Calculated properties

Task: estimate the DFT-r2SCAN result for AlCsF4 (#15).
Answer: E_f -3.61 eV atom⁻¹

Task: estimate the DFT-r2SCAN result for LiNdMg2 (Fm-3m) (remark: 4f moments left out).
Answer: magnetic moment per atom 0.00 Bohr magnetons per atom

Task: estimate the DFT-r2SCAN result for BeBaSi2O6 (#9).
Answer: average volume per atom 12.2 Å3/atom

Task: estimate the r2SCAN+D4 result for AgI (P-3m1).
Answer: exfoliation energy per unit area 11.7 meV/Å²